Calculated properties

Task: estimate the the study of a defect in HSE06 (with r2SCAN's lattice and size correction) result for Ba-site K in BaPbSe$_2$ (C2/c, No. 15).
Answer: defect's donor level by HSE06, below the conduction-band bottom 2.06 eV, defect's acceptor level by HSE06, above the valence-band top 0.18 eV and defect's deepest level by HSE06, from the nearer band edge 0.18 eV

Task: estimate the r²SCAN result for La6Rh5 (Pnnm).
Answer: formation energy -0.76 eV/atom

Q: What does r²SCAN give for a (102) slab of ScAg$_3$Hg$_2$ (P4/mmm, No. 123)?
A: The surface energy is 0.91 J/m2.

Q: What does r2SCAN+rVV10 give for Hg$_5$Cd$_{12}$SnSe$_6$S$_{12}$ (Cm, No. 8)?
A: The volume is 26.6 Å³/atom.

Task: estimate the r2SCAN+rVV10 result for a (211) slab of RaTaO$_3$ (Pm$\bar{3}$m, No. 221).
Answer: work function 2.67 eV

Q: What does r²SCAN give for GeSiTeSe$_3$ (P1, No. 1)?
A: The density is 4.36 g/cm³, the energy above competing phases is 32 meV/atom and the cohesive energy is 3.39 eV/atom.

Task: estimate the r²SCAN result for LiAl2TaW2N6 (Cmcm).
Answer: electronic permittivity by r2SCAN 10.53

Task: estimate the G0W0 from r2SCAN result for MgZnBe$_2$Te$_4$ (I$\bar{4}$, No. 82) (start: r²SCAN).
Answer: least direct gap by G0W0 from r2SCAN 3.39 eV and excess of the least direct gap over the band gap by G0W0 from r2SCAN 0.00 eV

Task: estimate the r²SCAN result for TiV$_2$Tc$_3$ (P$\bar{3}$m1, No. 164).
Answer: shear modulus 109 GPa and Young's modulus 286 GPa

Task: estimate the r²SCAN result for Co$_3$NiRh$_4$Ga$_8$ (Pm$\bar{3}$m, No. 221).
Answer: volume 12.8 Å³/atom

Q: What does r²SCAN give for LiFe$_5$As$_4$ (C2/m, No. 12)?
A: The magnetic moment is 1.19 μB/atom.

Task: estimate the a fit to the RPA's screening (on r2SCAN's bands) result for Rb$_2$MgZn$_2$Si$_2$H$_{12}$ (R$\bar{3}$m, No. 166).
Answer: inverse range of the screening 1.12 Å⁻¹

Experimentally, Zr2Si (I4/mcm) has a density of 6 g/cm³ (C16).
Task: estimate the r²SCAN result for dizirconium silicide (Zr$_2$Si) (I4/mcm, No. 140).
Answer: density 6.01 g/cm³, energy above competing phases -46 meV/atom, cohesive energy 6.17 eV/atom and states at Fermi level 0.44 per eV per atom

Task: estimate the r²SCAN result for Chevrel-phase YMo$_6$S$_8$.
Answer: shear modulus 47 GPa and Young's modulus 121 GPa

Task: estimate the HSE06 result for Dy$_3$CdO$_2$(BH$_4$)$_2$Br$_3$F$_2$ (P3, No. 143) (remark: 4f levels left out).
Answer: theoretical least direct gap 3.43 eV

Q: What does r2SCAN+rVV10 give for Cu3TiTe4 (P-42m)?
A: The density is 6.18 g/cm³, the cohesive energy is 3.73 eV/atom and the states at Fermi level is 0.766 per eV per atom.

Task: estimate the r²SCAN result for Be$_8$BCl$_3$F$_{16}$ (Imm2, No. 44).
Answer: magnetic moment 0.00 μB/atom

Q: What does r²SCAN give for a (001) slab of Ti$_3$Ta$_4$Ni$_{19}$Te$_2$ (P$\bar{4}$m2, No. 115) (without spin polarization)?
A: The work function is 4.55 eV.

Q: What does r²SCAN give for Ta$_6$Nb$_5$V$_3$B$_8$C$_8$ (Cm, No. 8)?
A: The magnetic moment is 0.00 μB/atom.

Task: estimate the PBEsol result for LiMg4PdF12 (P21212).
Answer: volume 11.3 Å³/atom

Q: What does HSE06 give for Sr$_8$B$_7$O$_2$N$_{11}$S$_4$ (C2, No. 5)?
A: The theoretical band gap is 1.68 eV.

Q: What does r2SCAN+rVV10 give for Be$_3$ReO$_3$N$_2$H (Pm, No. 6)?
A: The volume is 7.7 Å³/atom.

Q: What does HSE06 give for LiAlSi$_2$As$_4$ (Pmn2$_1$, No. 31)?
A: The theoretical band gap is 1.12 eV.

Task: estimate the r²SCAN result for Li$_4$Ru$_6$Ga$_2$Al$_5$ (I4/mmm, No. 139).
Answer: magnetic moment 0.00 μB/atom

Task: estimate the r²SCAN result for a (111) slab of Tm$_4$Rh$_7$Ge$_6$ (Im$\bar{3}$m, No. 229).
Answer: adsorption energy of whole CH4 in r2SCAN -0.24 eV

In experiments on RbAu (Pm-3m), the density is 6.78 g/cm³ (CsCl type).
Q: What does r²SCAN give for rubidium auride (RbAu) (Pm$\bar{3}$m, No. 221)?
A: The density is 6.83 g/cm³, the energy above competing phases is 21 meV/atom and the cohesive energy is 2.38 eV/atom.

Q: What does r2SCAN+U+rVV10 give for nickel orthotitanate (Ni$_2$TiO$_4$) (Fd$\bar{3}$m, No. 227)?
A: The shear modulus is 74 GPa and the Young's modulus is 198 GPa.

Q: What does r²SCAN give for BiScTiO$_6$ (I4, No. 79)?
A: The mean surface energy of the equilibrium shape is 0.58 J/m², the share of the equilibrium shape on its main form of face is 70 % and the flatness of the equilibrium shape is 1.

Task: estimate the r²SCAN result for RbCuZrS$_3$ (P2$_1$/m, No. 11).
Answer: density 3.93 g/cm³, energy above competing phases 15 meV/atom and cohesive energy 4.68 eV/atom

Q: What does r²SCAN give for NaB$_3$N (P$\bar{3}$m1, No. 164)?
A: The volume is 9.2 Å³/atom.

Q: What does r²SCAN give for Ni$_8$Cu$_3$ZnGa$_2$Ge$_5$ (Pm, No. 6)?
A: The shear modulus is 69 GPa and the Young's modulus is 181 GPa.

Task: estimate the HSE06, as a correction to r2SCAN+rVV10 result for a (010) slab of Nb$_2$Mo$_3$O$_{14}$ (Cm, No. 8).
Answer: ionisation energy by HSE06 9.44 eV and electron affinity by HSE06 at the most stable face 6.32 eV